DFT results

At the r²SCAN+rVV10 level, a substitutional Zn impurity at the Cu site (site 1 of 2) in Sc4CoCu3 (P4/mmm) (site fraction 1/12) shows a density of states within about 0.4 eV of the Fermi level of 0.644 states/eV per atom, a spin polarisation near the Fermi level of 2.74 % and a largest spin moment on one atom of 1.295 μB.

According to PBEsol, Pt10CuAg (Cm) has a density of states within about 0.4 eV of the Fermi level of 1.373 states/eV per atom and an energy of mixing from Pt5Cu and Pt5Ag in the Amm2 structure of 4.445 meV/atom.

At the HSE06 level, Ti3Pd (Pm-3n) shows a density of states within about 0.4 eV of the Fermi level of 0.878 states/eV per atom.

At the r²SCAN+SOC level, ordered Sc2AsSe0.5S0.5 (P2/m) shows a density of states within about 0.4 eV of the Fermi level of 0.389 states/eV per atom.

According to PBEsol, S substituting for Cl (3-fold site) in K4W2OCl10 (Fmmm) (1 in 20) (remark: doubtful: it relaxed to a cell whose proportions differ from the given one's by over 8%) has a density of states within about 0.4 eV of the Fermi level of 0.543 states/eV per atom.

At the HSE06 level, a substitutional Sn impurity at the Ga site in CaRh2GaSi (I4mm) (site fraction 1/5) shows a density of states within about 0.4 eV of the Fermi level of 0.296 states/eV per atom.

At the HSE06 level, SrMg6La5 (Immm) shows a density of states within about 0.4 eV of the Fermi level of 0.872 states/eV per atom.

At the r2SCAN level, a neutral Co vacancy defect in Ru6CoAg (P4/mmm) (32-atom supercell) shows a density of states within about 0.4 eV of the Fermi level of 1.383 states/eV per atom.

According to HSE06, CrB-type NbB (Cmcm) has a density of states within about 0.4 eV of the Fermi level of 0.196 states/eV per atom.

At the r2SCAN level, Y2AgZn4Al3 (P-4m2) (remark: doubtful) shows a density of states within about 0.4 eV of the Fermi level of 0.355 states/eV per atom.

At the r2SCAN level, Ag substituting for Cr in C11b Cr2Al (I4/mmm) (1 in 18) shows a density of states within about 0.4 eV of the Fermi level of 0.674 states/eV per atom.

At the r2SCAN level, a substitutional Ga impurity at the Al site (next to 4 Al and 8 Ti) in Ti3TaAl4 (P4/mmm) (site fraction 1/16) shows a density of states within about 0.4 eV of the Fermi level of 0.705 states/eV per atom.